Task: estimate the HSE06+SOC result for a neutral Al vacancy (site 2 of 2) in monoclinic YAM (60 atoms/cell).
Answer: calculated widest gap near the Fermi level 2.823 eV, calculated gap between filled and empty levels 2.391 eV, net spin moment of the cell 3 μB, largest spin moment on one atom 0.709 μB and largest orbital moment on one atom, in size 0.004 μB

Q: What does r²SCAN give for Au substituting for Sn in NiAs-type SnCu in P63/mmc (1 in 16)?
A: The lattice constant a is 4.110 Å, the lattice constant c is 5.027 Å, the mean distance from the doped site to its 6 nearest neighbours is 2.677 Å and the change in volume per atom is -1.097 %.

Q: What does SevenNet-l3i5 (machine-learned potential) give for Ni5Pt4 in C2/m, monoclinic?
A: The volume is 13.2 Å³/atom.

Task: estimate the r²SCAN result for Ga2ZnCu2Se3S2 in Cm, monoclinic.
Answer: volume 20.7 Å³/atom

Task: estimate the TM result for Sc3PTe(010) in P21/m, monoclinic (3.9-Å-thick slab) (remark: doubtful: it includes the strain energy of another functional's geometry).
Answer: surface energy 1.27 J/m2

Q: What does PBEsol give for the (100) surface of ScNbSi in P4/nmm (9.6 Å film)?
A: The density of states within about 0.2 eV of the Fermi level is 1.119 states/eV per atom.

Task: estimate the PBEsol result for AlCu6(10-11) in R-3m, rhombohedral (11.2-Å-thick slab).
Answer: work function 4.50 eV

Q: What does r²SCAN give for In4CuPd(100) in I422, tetragonal (13.2-Å-thick slab)?
A: The mean distance to the nearest neighbour is 2.741 Å, the distance between the film's outermost nuclei is 12.25 Å and the shortest distance between two atoms is 2.702 Å.

Task: estimate the r²SCAN result for strontium peroxide(100) in Immm, orthorhombic (10.5-Å-thick slab).
Answer: ionization energy 3.36 eV

Q: What does LDA give for a neutral Au vacancy (10-fold site) in Sn3Au8Ca3 in P-1, triclinic (28 atoms/cell)?
A: The density of states within about 0.4 eV of the Fermi level is 0.382 states/eV per atom.

Q: What does HSE06 give for a neutral Hg-on-Zn antisite in ZnHg3S2Se2 in Cmm2, orthorhombic (32-atom cell, μ_i = μ_i(pure element)) (remark: doubtful: it includes the strain energy of another functional's geometry)?
A: The formation energy is 1.27 eV.

Task: estimate the LDA result for C54 titanium digermanide(010) (10.7-Å-thick slab).
Answer: work function 4.65 eV

Task: estimate the PBEsol result for CdPb2SSe2(010) in Imm2, orthorhombic (8.9-Å-thick slab).
Answer: electron affinity 3.68 eV

Task: estimate the r²SCAN result for RbSrSb in P4/nmm.
Answer: hole mass (harmonic mean over directions) 1.028 m_e, shear modulus (Hill average) 7.37 GPa, Young's modulus (Hill average) 19.23 GPa, elastic constant C11 32.11 GPa, elastic constant C12 3.31 GPa and elastic constant C13 12.44 GPa

Task: estimate the r²SCAN result for a neutral Pd vacancy (site 3 of 4) in Pd9VTa2 in P4/mmm, tetragonal (24-atom cell, μ_i = μ_i(pure element)) (remark: not the ground state; doubtful: it includes the strain energy of another functional's geometry).
Answer: formation energy 1.87 eV

Task: estimate the HSE06 result for a neutral Ag-on-Al antisite (next to 2 Ag and 10 Cu) in Al3Cu7Ag2 in Imm2, orthorhombic (36-atom cell, μ_i = μ_i(pure element)) (remark: doubtful: it includes the strain energy of another functional's geometry).
Answer: formation energy 1.05 eV

Task: estimate the r²SCAN result for AcCsTe2 in Cmcm, orthorhombic.
Answer: lattice constant a 4.900 Å, lattice constant b 8.484 Å, lattice constant c 17.96 Å, density 5.473 g/cm³, mean distance to the nearest neighbour 3.494 Å and mean distance from Ac to its 6 nearest neighbours 3.363 Å

Task: estimate the r²SCAN result for Zn substituting for In in AgInTe2 in I-42d (1 in 8).
Answer: mean distance from the doped site to its 4 nearest neighbours 2.659 Å and change in volume per atom -1.849 %

Task: estimate the r2SCAN+SOC result for AgPtY in Cmcm, orthorhombic.
Answer: volume 20.4 Å³/atom

Q: What does r2SCAN+rVV10 give for the (10-10) surface of Co5Ni in P-62m (7.4 Å film) (remark: doubtful)?
A: The spin polarisation near the Fermi level is -54.25 %.

Q: What does HSE06 give for a Se-on-Te substitution (site 1 of 3) in Sn5Te6 in C2/m, monoclinic (1 in every 18 substituted) (remark: doubtful: it includes the strain energy of another functional's geometry)?
A: The substitution energy is -0.19 eV.

Task: estimate the LDA+U result for YH6Cu3O6Cl3 in P-3m1 (remark: not the ground state).
Answer: largest spin moment on one atom 0.684 μB

Q: What does r²SCAN give for inverse Heusler GaNiFe2?
A: The density of states within about 0.2 eV of the Fermi level is 0.480 states/eV per atom, the mean Fermi velocity is 4.507 10⁵ m/s, the spin polarisation near the Fermi level is -22.98 % and the largest spin moment on one atom is 2.871 μB.

Task: estimate the HSE06+D3 result for a two-dimensional structure of SiAsS in P-1, triclinic (2-layer-thick film).
Answer: mean electron effective mass 0.32 m_e

Task: estimate the optB88-vdW result for Mo substituting for Ta in Ta2O5 in Cmmm (12.5% Mo) (remark: doubtful: the cells may differ in a second way, such as a distortion that only some of them made, so their differences needn't come from the stated change).
Answer: calculated widest gap near the Fermi level 1.367 eV and calculated gap between filled and empty levels 0.484 eV
Measurements on undoped Ta2O5 (phase not stated) find a band gap of 3.9 eV.

Task: estimate the r²SCAN result for Zn4IrY in F-43m, cubic.
Answer: calculated widest gap near the Fermi level 0.843 eV and calculated gap between filled and empty levels 0.843 eV

Task: estimate the PET-MAD-S 1.6 (machine-learned potential) result for Pb3Se2Br2 in P-1, triclinic.
Answer: volume 35.6 Å³/atom

Q: What does HSE06 give for TiSi in Cmmm?
A: The density of states within about 0.4 eV of the Fermi level is 0.408 states/eV per atom.

Q: What does r2SCAN+SOC give for AlAu5Pd6 in Immm, orthorhombic?
A: The density of states within about 0.4 eV of the Fermi level is 0.377 states/eV per atom.

Task: estimate the MACE-MPA-0 (machine-learned potential) result for an In-on-Ru substitution in RuLaBa2O6 in R-3, rhombohedral (1 in every 4 substituted) (remark: not the ground state).
Answer: substitution energy 0.29 eV

Task: estimate the BEEF-vdW result for the (010) surface of CaY5Se6 in C2/m (6.0 Å film).
Answer: density of states within about 0.2 eV of the Fermi level 0.689 states/eV per atom

Task: estimate the PET-OMat-S (machine-learned potential) result for a neutral native Ta interstitial in W3TaS3Se5 in Cm, monoclinic (24-atom cell, μ_i = μ_i(pure element)) (remark: doubtful: it includes the strain energy of another functional's geometry).
Answer: formation energy 1.71 eV